Calculated properties

Calculations on aqueous [Ge(C6H4O2)2(OH)(H2O)]⁻ (octahedral, singlet, ligand bound by 4 phenolic O; ligand, in any protonation state: catecholate) with B3LYP-D4/C-PCM with 12 explicit outer waters yield an average bond distance between Ge and the ligand's phenolic O of 1.910 angstrom, an average Ge–O(hydroxide) bond length of 1.851 angstrom, an average Ge–O distance to the coordinated water molecules of 2.012 angstrom, a number of hydrogen bonds donated to outer-sphere water molecules of 3 and a number of H-bonds accepted from outer-shell waters of 6.